Simulation summary

Within r2SCAN-D4, Ni(cyanogen)[Pt(CN)4] is found to have a SO₂ binding energy of 55.6 kJ/mol, a N₂O binding energy of 30.5 kJ/mol, a density (calc.) of 1.66 g/cm³ and a pore-limiting diameter (PLD) of 3.8 Å.

Within r2SCAN+rVV10, the (001) surface of Na3TaBr2F6 (P-1) (another cut) is found to have a surface formation energy of 0.22 J m-2.